According to ωB97X-D3(BJ), gaseous V(O)Et3 (name: triethyloxovanadium) has a ZPE correction of 5.350 eV.
According to ωB97X-D3(BJ), gaseous MnEt(CO)4⁻ (doublet, rearranged, anion of: tetracarbonyl(ethyl)manganese) has a ZPE correction of 2.674 eV.